Calculations on the point defect Nb$_\text{Ga}$ in monoclinic gallium oxide (charge +1, spin 1/2, on the Ga site with 6 O at a mean 2.00 Å, about Cs symmetry, nucleus: Ga with 6 O at 1.92 to 2.08 Å, 3.12 Å from the atom with the most spin, mean of 2 alike) with PBEsol on HSE06 geometries yield a C$_Q$(⁶⁹Ga) of 8.15 MHz and a site spin magnetisation (Voronoi-cell integration) of 0.020 electrons.
With r²SCAN+rVV10, we obtain for La/V co-doped orthorhombic Pbcn HfO$_2$ with 3.12% La and 3.12% V on the cation sites (stress-free, one quasi-random Hf30LaVO64 cell) an effective CN of La of 6.1, a mean bond distance of La to its bonded neighbours of 2.363 Å, an effective CN of Hf of 5.8, a mean bond distance of Hf to its bonded neighbours of 2.079 Å, an effective CN of V of 4.8 and a mean bond distance of V to its bonded neighbours of 1.842 Å.
Calculations on the ligand transfer F* + Ga(NMe2)3 → NMe2* + GaF(NMe2)2, which hands NMe2 to a top Si atom (originally bonded to 3 O and 1 F) on F-covered α-cristobalite SiO$_2$(101), 4.9 F per nm² (1.63 nm² cell) with r²SCAN+rVV10 yield a d(N–Si) of the new bond in the product of 1.68 Å.
Calculations on an O atom (bonded to 1 In and 3 Zn; 2.95 Å from the defect) at interstitial H (charge -1; as a hydroxyl; nearest metals Zn at 2.6 Å, Zn at 2.6 Å, Zn at 2.6 Å, Ga at 2.6 Å and Zn at 2.8 Å) in amorphous In-Ga-Zn oxide (In:Ga:Zn = 1:3:6) with HSE06 on r²SCAN geometries (remark: such values missed their lab check; a learned potential made the glass; it may ionize in a larger cell; metals trap two of the electrons, and in HSE06 such forms are almost never as stable as charge +1; includes a lasting rearrangement of the glass) yield a ¹⁷O NMR quadrupolar coupling parameter C_Q of 2.36 MHz.
Calculations on the band of the antisymmetric C-H stretch of CH2 bonded to two C (mixed with the symmetric C-H stretch of CH3 bonded to C; one mode per cell) at the reacting site after the step O-H* + Ru(EtCp)2 → O-Ru(EtCp)* + EtCpH on hydroxylated α-Al$_2$O$_3$(0001) with a bridging OH density of 15.3 nm⁻² (1.4 nm² cell) with DFT-PBEsol (remark: not checked against measurements; the product may have lower forms) yield an I$_{IR}$ per cell (E ⊥ surface) of 1.1 km/mol.
Calculations on an O atom (bonded to 4 In; 3.18 Å from the defect) at an O vacancy with one H 2.8 Å away (charge -1; as H on metal; the missing O was bonded to 3 In; the metals nearest to the vacant site are In at 1.6 Å, In at 1.8 Å, In at 2.3 Å, In at 3.2 Å and Ga at 3.6 Å) in amorphous In-Ga-Zn oxide (In:Ga:Zn = 3:1:1) with HSE06 on r²SCAN geometries (remark: such values missed their lab check; a learned potential made the glass; it may ionize in a larger cell; metals trap two of the electrons, and in HSE06 such forms are almost never as stable as charge +1) yield a ¹⁷O NMR quadrupolar coupling parameter C_Q of 1.73 MHz.
With rev-vdW-DF2, we obtain for solid Cr(thd)2(bipy) (molecular crystal, space group Pbcn, 4 formula units per primitive cell) (remark: this method missed its lab check on differences between like compounds; this functional's sublimation energies depend on the pseudopotentials) an electronic sublimation energy (no vibrational corrections) of 167.2 kJ mol⁻¹, a sublimation enthalpy at 298 K, estimated as the static lattice energy magnitude minus 2RT of 162.3 kJ mol⁻¹, an E(unrelaxed isolated molecule) − E(crystal per molecule) of 177.8 kJ mol⁻¹ and a conformational energy change from the in-crystal to the relaxed gas-phase geometry of -10.6 kJ mol⁻¹.
With ωB97M-V/SMD//B3LYP-D4, we obtain for the aqueous oxidation of the Si-P bond of SiH2(OH)-PH2 (a cluster model of phosphorus-doped silicon) by H2SO5 (3 further explicit waters, etchant at 1 mol/L, its parts already together, multistep oxidation) (remark: this method missed its lab check; the change with temperature is unreliable; B3LYP-D4 and ωB97M-V disagree, so the saddle may be misplaced) an effective activation Gibbs energy at 80 °C (maximum rise above the lowest preceding minimum, reactants included) of 98.4 kJ mol⁻¹, a per-bond log10 TST rate (rate in s⁻¹) for 1 M preassociated etchant at T = 80 °C of -1.7, an effective activation Gibbs energy at 130 °C (maximum rise above the lowest preceding minimum, reactants included) of 107.2 kJ mol⁻¹ and a per-bond log10 TST rate (rate in s⁻¹) for 1 M preassociated etchant at T = 130 °C of -1.0.
Calculations on the reaction HBr* → Br* + H* on Al/Sc-terminated Al3Sc(111) precovered with 8.6 Br per nm² (1.16 nm² cell) with harmonic transition-state theory on rev-vdW-DF2 (remark: this method missed its lab check on clean surfaces' barriers; the barrier may be too low, as DFT didn't follow the whole path) yield a log10(k$_f$/s⁻¹) at 200 °C of 5.3, a log10(k$_f$/s⁻¹) at 300 °C of 6.5, a log10(k$_f$/s⁻¹) at 400 °C of 7.3, a log10 of the site-normalized backward rate constant in s⁻¹ at unit coverages, 300 °C of 3.6 and a log10(reaction probability per collision from the gas) at 300 °C, site blocking by the layer ignored of -6.1.
With PBE0-D3(BJ)//ωB97X-D3(BJ), we obtain for the gas-phase reaction between Sn(CH$_3$)$_4$ and CF$_3$ yielding Sn(CH$_2$)(CH$_3$)$_3$ and CHF$_3$ by abstraction (remark: the same calculation in ωB97M-V missed its lab check on activation energies) an enthalpic barrier at 298 K from infinitely separated reactants along the doublet reaction path of 25.2 kJ mol⁻¹.
Calculations on the reaction WBr5(g) + SiH2Cl2(g) → W(SiHCl2)Br4(g) + HBr(g) with transition-state theory with Eckart tunneling on ωB97M-V//ωB97X-D3(BJ) (remark: not checked against measurements; strong spin-orbit coupling is left out) yield a log10 of the reaction efficiency k/k$_{coll}$ at 100 °C in the high-pressure limit of -20.9, a log10 of the reaction efficiency k/k$_{coll}$ at 200 °C in the high-pressure limit of -17.7, a log10 of the reaction efficiency k/k$_{coll}$ at 300 °C in the high-pressure limit of -15.6 and a log10 of the reaction efficiency k/k$_{coll}$ at 400 °C in the high-pressure limit of -14.0.
Calculations on P21/c-phase HfO$_2$ doped with magnesium (3.12% of cations), with oxygen vacancies on 1.56% of oxygen sites for charge compensation and on another 1.56% without compensation (stress-free, one quasi-random Hf31MgO62 cell) with HSE06 on r²SCAN+rVV10 geometries (remark: not checked against measurements) yield a shift of the highest occupied level from its position in the polar Pca2_1 phase, using anion alignment of -0.20 eV and a conduction band minimum relative to that of the polar Pca21 phase (aligned at the anions) of -0.04 eV.